Compound  Space group  Method  Result
rhombohedral Rb$_2$PaW$_3$O$_{12}$  R$\bar{3}$m  DFT-r2SCAN  electrons per atom (filled shells, Rb 4p) 6.0; band centre from the Fermi level (filled shells, Rb 4p) -12.29 eV; electrons per atom (filled shells, Pa 6d) 1.5; band centre from the Fermi level (filled shells, Pa 6d) -5.82 eV; electrons per atom (filled shells, Pa 5f) 1.5; band centre from the Fermi level (filled shells, Pa 5f) -4.27 eV
cubic YMgCuGa  F$\bar{4}$3m  DFT-r2SCAN  electrons per atom (filled shells, Ga 4p) 2.8; band centre from the Fermi level (filled shells, Ga 4p) -2.38 eV